First-principles data

formula  case  theory  remark  result
Cl impurity at the hcp Ru (10-13)[1-210] symmetric tilt GB  1.5 solute atoms per nm²  DFT-PBEsol  the same calculation in r2SCAN missed its lab check  segregation energy from its most stable site in bulk Ru (negative if bound) (most stable site) -1.33 eV
W diffusion along the coincidence interface of Ru(0001) with bcc Ta(110)  matched at 6:5 surface cells, rotated by 19.5°, Ta strained by 0.2% and -1.8%  DFT-PBEsol  the same calculation in r2SCAN missed its lab check; an idealized interface; metastable, as the host can rebuild around the defect  segregation energy from its most stable site in bulk Ru (negative if bound) -0.11 eV